| compound | system | functional | remark | result |
|---|---|---|---|---|
| the reaction NiCp(NO)* + H* → Ni(NO)* + CpH* on Ni-terminated δ-Ni2Si(100) (axes b < a < c) | - | harmonic transition-state theory on rev-vdW-DF2 | this method missed its lab check on barriers; the saddle is only one stage's, and another may be higher; DFT didn't follow the whole path | log10 of the forward rate constant in s⁻¹ (200 °C, per site at unit coverages) 6.6; log10 of the forward rate constant in s⁻¹ (300 °C, per site at unit coverages) 7.6; log10 of the forward rate constant in s⁻¹ (400 °C, per site at unit coverages) 8.4; log10 of the backward rate constant in s⁻¹ (300 °C, per site at unit coverages) 7.1 |
| the reaction NH* + O* → OH* + N* on Rh(111) | - | harmonic transition-state theory on r2SCAN+rVV10//rev-vdW-DF2 | the same calculation in rev-vdW-DF2 missed its lab check on barriers; the slab's lower magnetic state isn't used | log10 of the forward rate constant in s⁻¹ (200 °C, per site at unit coverages) -2.8; log10 of the forward rate constant in s⁻¹ (300 °C, per site at unit coverages) 0.1; log10 of the forward rate constant in s⁻¹ (400 °C, per site at unit coverages) 2.0; log10 of the backward rate constant in s⁻¹ (300 °C, per site at unit coverages) 1.8 |
| the reaction SiCl2I* → SiCl2* + I* on Si-terminated ZrSi2(021) (axes c < a < b) | - | harmonic transition-state theory on optB88-vdW//rev-vdW-DF2 | the same calculation in rev-vdW-DF2 missed its lab check on barriers | log10 of the forward rate constant in s⁻¹ (200 °C) 11.4; log10 of the forward rate constant in s⁻¹ (300 °C) 11.6; log10 of the forward rate constant in s⁻¹ (400 °C) 11.7; log10 of the backward rate constant in s⁻¹ (300 °C, per site at unit coverages) 4.3 |
| MoBr2* + H* → MoBr* + HBr* on Si-terminated Mo3Si(110) | - | harmonic transition-state theory on RPBE//rev-vdW-DF2 | - | log10 of the forward rate constant in s⁻¹ (200 °C, per site at unit coverages) 3.0; log10 of the forward rate constant in s⁻¹ (300 °C, per site at unit coverages) 4.9; log10 of the forward rate constant in s⁻¹ (400 °C, per site at unit coverages) 6.2; log10 of the backward rate constant in s⁻¹ (300 °C, per site at unit coverages) 11.7 |
| Mo–ligand bond scission in Mo(CH3C(O)CHC(CH2)O)(acac)* yielding Mo(acac)* + CH3C(O)CHC(CH2)O* on Mo(321) | acac: acetylacetonate | harmonic transition-state theory on rev-vdW-DF2 | this method missed its lab check on barriers; the barrier may be too low, as DFT didn't follow the whole path | log10 of the forward rate constant in s⁻¹ (200 °C) -3.7; log10 of the forward rate constant in s⁻¹ (300 °C) -0.7; log10 of the forward rate constant in s⁻¹ (400 °C) 1.5; log10 of the backward rate constant in s⁻¹ (300 °C, per site at unit coverages) -6.3 |
| reaction of adsorbed cyclo[CH(O)CHCHCHCH] with adsorbed O to adsorbed cyclo[CCHCH(O)CHCH] and OH on Ir(211) | - | harmonic transition-state theory on RPBE//rev-vdW-DF2 | a much lower path may exist | log10 of the forward rate constant in s⁻¹ (200 °C, per site at unit coverages) -12.2; log10 of the forward rate constant in s⁻¹ (300 °C, per site at unit coverages) -7.8; log10 of the forward rate constant in s⁻¹ (400 °C, per site at unit coverages) -4.7; log10 of the backward rate constant in s⁻¹ (300 °C, per site at unit coverages) -1.4 |
| the reaction SiH3CH3* → CH3* + SiH3* on Si-terminated tetragonal MoSi2(112) | - | harmonic transition-state theory on rev-vdW-DF2 | this method missed its lab check on barriers; the surface itself rearranges | log10 of the forward rate constant in s⁻¹ (200 °C) -1.8; log10 of the forward rate constant in s⁻¹ (300 °C) 0.4; log10 of the forward rate constant in s⁻¹ (400 °C) 2.0; log10 of the backward rate constant in s⁻¹ (300 °C, per site at unit coverages) -8.5; log10 of the reaction probability per collision from the gas (300 °C) -11.8 |
| cyclo[C(CCH2)CHCH(O)CHCH]* → cyclo[C(CCH)CHCH(O)CHCH]* + H* on Ru(10-11) | - | harmonic transition-state theory on r2SCAN+rVV10//rev-vdW-DF2 | the same calculation in rev-vdW-DF2 missed its lab check on barriers | log10 of the forward rate constant in s⁻¹ (200 °C) 9.5; log10 of the forward rate constant in s⁻¹ (300 °C) 10.1; log10 of the forward rate constant in s⁻¹ (400 °C) 10.6; log10 of the backward rate constant in s⁻¹ (300 °C, per site at unit coverages) 5.1 |
| CHCHO* → HCO* + CH* on Cu(111) | - | harmonic transition-state theory on r2SCAN+rVV10//rev-vdW-DF2 | the same calculation in rev-vdW-DF2 missed its lab check on barriers | log10 of the forward rate constant in s⁻¹ (200 °C) -6.6; log10 of the forward rate constant in s⁻¹ (300 °C) -3.2; log10 of the forward rate constant in s⁻¹ (400 °C) -0.8; log10 of the backward rate constant in s⁻¹ (300 °C, per site at unit coverages) 11.3 |
| CCHCC* → CHC* + C2* on W(110) | - | harmonic transition-state theory on rev-vdW-DF2 | this method missed its lab check on barriers | log10 of the forward rate constant in s⁻¹ (200 °C) 10.4; log10 of the forward rate constant in s⁻¹ (300 °C) 10.8; log10 of the forward rate constant in s⁻¹ (400 °C) 11.1; log10 of the backward rate constant in s⁻¹ (300 °C, per site at unit coverages) -0.7 |
| the reaction Pt(CH2CHCH)* → Pt* + CH2CHCH* on Si-terminated PtSi(011) (axes b < a < c) | - | harmonic transition-state theory on r2SCAN+rVV10//rev-vdW-DF2 | the same calculation in rev-vdW-DF2 missed its lab check on barriers | log10 of the forward rate constant in s⁻¹ (200 °C) 10.9; log10 of the forward rate constant in s⁻¹ (300 °C) 11.3; log10 of the forward rate constant in s⁻¹ (400 °C) 11.6; log10 of the backward rate constant in s⁻¹ (300 °C, per site at unit coverages) 11.3 |
| elementary step Mo(HBr)(NH2)Br2* → Mo(NH2)Br2* + HBr* on the Mo/N termination of β-Mo2N(001) | - | harmonic transition-state theory on RPBE//rev-vdW-DF2 | - | log10 of the forward rate constant in s⁻¹ (200 °C) 8.7; log10 of the forward rate constant in s⁻¹ (300 °C) 9.5; log10 of the forward rate constant in s⁻¹ (400 °C) 10.1; log10 of the backward rate constant in s⁻¹ (300 °C, per site at unit coverages) 9.7 |
| splitting of surface-bound TiCl into adsorbed titanium and chlorine atoms on Al-terminated Al3Ti(110) | - | harmonic transition-state theory on rev-vdW-DF2 | this method missed its lab check on barriers | log10 of the forward rate constant in s⁻¹ (200 °C) 1.9; log10 of the forward rate constant in s⁻¹ (300 °C) 3.7; log10 of the forward rate constant in s⁻¹ (400 °C) 5.0; log10 of the backward rate constant in s⁻¹ (300 °C, per site at unit coverages) 12.0 |
| Ti(NH)F4* dissociation into TiF4* and NH* on the N/Ti-terminated TiN(100) surface | - | harmonic transition-state theory on r2SCAN+rVV10//rev-vdW-DF2 | the same calculation in rev-vdW-DF2 missed its lab check on barriers; the barrier may be too low, as DFT didn't follow the whole path | log10 of the forward rate constant in s⁻¹ (200 °C) -12.3; log10 of the forward rate constant in s⁻¹ (300 °C) -7.9; log10 of the forward rate constant in s⁻¹ (400 °C) -4.8; log10 of the backward rate constant in s⁻¹ (300 °C, per site at unit coverages) 0.0 |
| the reaction Ir(EtCp)(cod)* → Ir(cyclo[C(CHCH3)CHCHCHCH])(cod)* + H* on Al/Ir-terminated IrAl(110) | cod: 1,5-cyclooctadiene | harmonic transition-state theory on r2SCAN+rVV10//rev-vdW-DF2 | the same calculation in rev-vdW-DF2 missed its lab check on barriers | log10 of the forward rate constant in s⁻¹ (200 °C) 7.0; log10 of the forward rate constant in s⁻¹ (300 °C) 8.0; log10 of the forward rate constant in s⁻¹ (400 °C) 8.7; log10 of the backward rate constant in s⁻¹ (300 °C, per site at unit coverages) -7.6; log10 of the reaction probability per collision from the gas (300 °C) -0.3 |
| TaCl5 + SiI3 → TaCl4 + SiClI3 reaction with all species adsorbed on Si-terminated TaSi2(10-12) | - | harmonic transition-state theory on r2SCAN+rVV10//rev-vdW-DF2 | the same calculation in rev-vdW-DF2 missed its lab check on barriers; further bonds break past the saddle | log10 of the forward rate constant in s⁻¹ (200 °C, per site at unit coverages) 1.4; log10 of the forward rate constant in s⁻¹ (300 °C, per site at unit coverages) 3.3; log10 of the forward rate constant in s⁻¹ (400 °C, per site at unit coverages) 4.7; log10 of the backward rate constant in s⁻¹ (300 °C, per site at unit coverages) 10.7 |